| compound | case | theory | result |
|---|---|---|---|
| rock salt AlN with B on 4.17% of the cation sites and Lu on 4.17% of the cation sites | stress-free, one quasi-random Al44B2Lu2N48 cell | r2SCAN+rVV10 | effective CN of Al 5.8; average bond length of Al 2.023 Å; effective CN of Lu 6.0; average bond length of Lu 2.186 Å; effective CN of B 3.0; average bond length of B 1.492 Å |
| antipolar Pbca polymorph of HfO2 containing 3.12% aluminum in its cation sublattice and 1.56% hydrogen in its anion sublattice | fully relaxed, single Hf31AlO63H SQS | r2SCAN+rVV10 | effective CN of Al 5.7; average bond length of Al 1.973 Å; effective CN of Hf 6.8; average bond length of Hf 2.130 Å; effective CN of H 3.0; average bond length of H 2.106 Å |
| zinc blende AlN with In on 4.17% of the cation sites and Lu on 4.17% of the cation sites | stress-free, one quasi-random Al44In2Lu2N48 cell | r2SCAN+rVV10 | effective CN of Al 4.0; average bond length of Al 1.897 Å; effective CN of Lu 4.0; average bond length of Lu 2.132 Å; effective CN of In 4.0; average bond length of In 2.110 Å |
| rock salt AlN with P on 4.17% of the anion sites | Al48P2N46 supercell, cell shape and volume relaxed to zero stress | r2SCAN+rVV10 | effective CN of Al 5.8; average bond length of Al 2.034 Å; effective CN of N 5.9; average bond length of N 2.029 Å; effective CN of P 6.0; average bond length of P 2.226 Å |
| layered hexagonal AlN alloyed with Mg and Ge (16.7% and 16.7% of the cation sublattice, respectively), flat layers imposed | fully relaxed, single Al32Mg8Ge8N48 SQS | r2SCAN+rVV10 | effective CN of Al 4.5; average bond length of Al 1.948 Å; effective CN of Mg 4.8; average bond length of Mg 2.074 Å; effective CN of Ge 4.4; average bond length of Ge 1.921 Å |
| cubic rocksalt (B1) AlN with zinc and germanium substituting 16.7% and 16.7% of the cations, respectively | fully relaxed, single Al32Zn8Ge8N48 SQS | r2SCAN+rVV10 | effective CN of Al 5.9; average bond length of Al 2.036 Å; effective CN of Ge 5.9; average bond length of Ge 2.012 Å; effective CN of Zn 5.9; average bond length of Zn 2.131 Å |
| nonpolar orthorhombic Pbcn polymorph of Hf0.5Zr0.5O2 in which Al occupies 6.25% of the metal positions and F occupies 3.12% of the anion positions | fully relaxed, single Hf15Zr15Al2O62F2 SQS | r2SCAN+rVV10 | effective CN of Al 5.9; average bond length of Al 1.926 Å; effective CN of Hf 5.7; average bond length of Hf 2.074 Å; effective CN of Zr 5.7; average bond length of Zr 2.094 Å |
| layered hexagonal AlN alloyed with Mg and Zr (16.7% and 16.7% of the cation sublattice, respectively), flat layers imposed | in-plane lattice fixed to that of wurtzite (0001) at +2% biaxial strain, one Al32Mg8Zr8N48 special quasirandom structure | r2SCAN+rVV10 | effective CN of Al 3.9; average bond length of Al 1.900 Å; effective CN of Mg 4.3; average bond length of Mg 2.048 Å; effective CN of Zr 4.5; average bond length of Zr 2.069 Å |
| non-polar orthorhombic (Pbcn) HfO2 with Al on 6.25% of the cation sites and Nb on 6.25% of the cation sites | clamped to the polar phase's (001) plane at 0% biaxial strain, in its own lowest orientation, one quasi-random Hf28Al2Nb2O64 cell | r2SCAN+rVV10 | effective CN of Al 5.8; average bond length of Al 1.966 Å; effective CN of Hf 5.8; average bond length of Hf 2.091 Å; effective CN of Nb 5.6; average bond length of Nb 1.990 Å |
| cubic rocksalt (B1) AlN with beryllium and hafnium substituting 12.5% and 12.5% of the cations, respectively | fully relaxed, single Al36Be6Hf6N48 SQS | r2SCAN+rVV10 | effective CN of Al 5.8; average bond length of Al 2.031 Å; effective CN of Hf 5.8; average bond length of Hf 2.133 Å; effective CN of Be 3.0; average bond length of Be 1.739 Å |
| boron and lanthanum co-doped zinc blende AlN, 4.17 at.% B and 4.17 at.% La on the cation sublattice | fully relaxed, single Al44B2La2N48 SQS | r2SCAN+rVV10 | effective CN of Al 4.0; average bond length of Al 1.895 Å; effective CN of La 4.0; average bond length of La 2.285 Å; effective CN of B 3.8; average bond length of B 1.675 Å |
| layered hexagonal (held flat) AlN with Y on 8.33% of the cation sites, with the dopants filling adjacent basal planes in turn | stress-free, Al44Y4N48 cell | r2SCAN+rVV10 | effective CN of Al 4.6; average bond length of Al 1.960 Å; effective CN of Y 4.8; average bond length of Y 2.166 Å; effective CN of N 4.5; average bond length of N 1.969 Å |